When MgHfIrIn (space group F-43m) is calculated with DFT (r2SCAN), the formation energy from the elements is -0.53 eV atom⁻¹.

When AlB<sub>2</sub>PAs<sub>2</sub> (space group No. 44) ([010] axis strained by +3.6%, remaining dimensions unchanged) is calculated with DFT-LDA, the calculated energy gap is 0.51 eV.